Formula	Symmetry	Case	Functional	Bader charge of the B atom in charge state +3 [e]
zinc-blende ZnSe	F-43m	B on Se's site	DFT (r2SCAN)	0.48